rhombohedral LiSbSe2 [R-3m, #166] by GGA-PBEsol → lowest optical-branch frequency at the BZ center (negative for an imaginary mode) 62.23 1/cm
ω-titanium, ε_biax = +3% in the (10-10) plane by GGA-PBE (remark: without LO-TO splitting) → highest-frequency Γ mode without LO–TO splitting 205 1/cm